Computed values

formula & symmetry & system & method & remark & result \\
\hline
Cd2BeS2Se & Imm2 & - & PBE & - & V/N 23 A^3/atom \\
Fe-Ni compound Fe$_{4}$Ni & I4/mmm & - & r²SCAN & - & near-Fermi-level density of states (DOS, window half-width ≈ 0.2 eV) 0.710 states/eV per atom; near-E$_{F}$ spin polarization -62.58 %; largest on-site spin moment 2.809 μB \\
BN & P-6m2 & - & vdW-DF-C09 & - & elastic constant C$_{33}$ 68.41 GPa; elastic constant C$_{44}$ 11.94 GPa \\
tantalum molybdenum sulfide (TaMoS$_{4}$) & P-6m2 & biaxially strained by -0.5% in the (0001) plane & PBE+D3(BJ) & without LO-TO splitting & highest optical phonon frequency at Γ 450 cm-1 \\